Simulation summary

| Compound | System | Functional | Remark | Result |
|---|---|---|---|---|
| α-cristobalite SiO2(101) with 4.9 Q3 silanols (single Si-OH) per nm² | reaction O-Hf(NEtMe)3* + H2O + H2O → O-Hf(NEtMe)2(OH)* + HNEtMe + H2O (co-reactant's ligand exchange; following O-H* + Hf(NEtMe)4 → O-Hf(NEtMe)3* + HNEtMe; the grafted Hf is bonded to one O and one OH of the surface), surface supercell of 1.63 nm² | HSE06-D3(BJ)//r2SCAN+rVV10 | not checked against measurements | E_coads of both molecules before reaction, negative = bound -1.25 eV; energy of the separated products relative to the separated reactants -0.35 eV; reaction energy for the lowest-energy site found, between separated reactants and separated products -0.59 eV; ΔE_rxn from the separated reactants to the adsorbed products, prior to desorption -1.42 eV; energy cost of releasing both volatile products from the surface into the gas phase 1.07 eV |
| Si(100)(2×1)-H, one H atop each dimer atom | etch step (*Si)2(*SiH)SiF + HF(g) + NH3(g) → (*Si)2SiF2 + *SiH2 + NH3(g) (HF breaking the Si-Si dimer bond, with NH3 as the proton's relay), cell area 1.18 nm² | rev-vdW-DF2//r2SCAN+rVV10 | not checked against measurements | total adsorption energy of both molecules before reaction, negative if bound -0.94 eV; ΔE (separated reactants → separated products) -1.43 eV; ΔE_rxn (separated reactants → adsorbed products, before desorption) -1.60 eV; energy change on desorption of the gaseous product 0.17 eV |